Computed values

When Pb4SSe2Te (space group Pm, #6) is calculated with DFT-r2SCAN, the computed band gap is 0.60 eV.
We ran HSE06@PBE on a two-dimensional structure of Al2SeS (-2% in-plane biaxial strain) (remark: doubtful) and found that its ionization energy is 6.57 eV.
We ran DFT (LDA) on In4Se3S (space group P3m1, #156) and found that its computed smallest direct gap is 0.299 eV.
We ran DFT-PBEsol on zirconium hafnium silicide (ZrHf3Si4) (space group Pmmm, #47) and found that its volume is 17.1 Å³/atom.
We ran PW91 on hafnium molybdenum nitride (HfMoN2) (space group P-3m1, #164) (remark: doubtful: it includes the strain energy of another functional's geometry) and found that its energy of formation is -0.84 eV/atom.
When MgZnGe2O6 (space group R3) is calculated with PW91, the hole mass (harmonic mean over directions) is 2.261 m_e.
We ran HSE06@PBE on PbMg2SeTe2 (space group Imm2) and found that its computed smallest direct gap is 2.169 eV.
We ran DFT-PBEsol on Sr2AlBiO6 (space group Fm-3m) (at 6 GPa) (remark: doubtful) and found that its hole mass (harmonic mean over directions) is 0.904 m_e.
When AgAlSSe (space group R3m) (+1.5% biaxial strain in the (0001) plane) is calculated with r²SCAN+D3(BJ), the lowest optical phonon at the zone centre (negative if imaginary) is 43.80 cm⁻¹.
We ran MACE-MPA-0 (machine-learned potential) on hafnium tungsten telluride (HfWTe8) (space group P422, #89) (-1.5% isotropic strain within the (001) plane) and found that its energy relative to the unstrained cell is 4.305 meV/atom and its mean in-plane stress, positive in tension is -1.582 GPa.
We ran rev-vdW-DF2 on SrFeCO2 (space group P4/mmm, #123) and found that its energy of formation is -0.98 eV/atom.
We ran DFT-PBE on Sr2SbNbO6 (space group Amm2, #38) and found that its mean electron mass is 1.75 m_e.
When rubidium niobium oxide (Rb3NbO8) (space group I-42m, #121) (-0.5% isotropic strain within the (100) plane) is calculated with DFT-r2SCAN, the volume is 16.6 Å³/atom.
When hafnium ruthenium boride (HfRuB) (space group P-62m, #189) (keeping the HfFeB lattice) is calculated with optB88-vdW, the computed band gap is 0.00 eV.
When PbGe3Si2N8 (space group Pm, #6) is calculated with PW91, the mean electron mass is 0.33 m_e.
When hafnium zirconium nitride (HfZr5N6) (space group P-6m2, #187) (+1% isotropic strain within the (10-10) plane) is calculated with DFT-r2SCAN, the density of states within about 0.4 eV of the Fermi level is 0.272 states/eV per atom, the energy relative to the unstrained cell is 4.139 meV/atom and the mean in-plane stress, positive in tension is 5.620 GPa.
We ran DFT-PBE on TiGeO4 (space group Cmmm) (on the lattice of SnGeO4) and found that its mean distance to the nearest neighbour is 1.993 Å and its mean distance from the Ti site to its 6 nearest neighbours is 2.022 Å.
When copper bismuth telluride (CuBiTe2) (space group P3m1, #156) is calculated with MS2, the computed band gap is 0.00 eV.
We ran DFT (LDA) on GeZn2PSb (space group P4mm, #99) and found that its volume is 20.8 Å³/atom.
When K2TaAsO6 (space group Fm-3m, #225) is calculated with DFT-r2SCAN, the mean electron mass is 0.36 m_e.
When C15 TiCo2 is calculated with DFT (LDA), the density of states at the Fermi level is 1.428 states/eV per atom.
When manganese iron arsenide (MnFeAs) (space group P-62m, #189) (+1.5% isotropic strain within the (10-10) plane) is calculated with DFT-PBEsol, the net moment is 1.50 μB/atom.
We ran DFT-PBE on gallium indium nitride (Ga2InN3) (space group P-3m1, #164) (uniaxial strain ∥ [11-20]: +2%) and found that its volume is 11.0 Å³/atom.
When lithium fluoride (LiF) (space group Fm-3m, #225) is calculated with B3LYP, the computed band gap is 12.07 eV. In experiments on LiF (Fm-3m), the band gap is 13.7 eV (rock salt, mostly low-temperature values).